When tetragonal NbTa₂Ge₂ (1 0 0) in P4/mbm, #127 (thickness t = 10.2 Å) is calculated with DFT-LDA, the work function is 4.70 eV. When Sn2Te in P21/m is calculated with r2SCAN+rVV10, the bulk modulus is 29 GPa.